According to SevenNet-0 (machine-learned potential), a two-dimensional structure of Sn3GeN2Br2 (remark: doubtful: it relaxed to a cell whose proportions differ from the given one's by over 8%) has an alloy formation energy referenced to the corresponding Sn2NBr and Ge2NBr sheets of 16.51 meV/atom.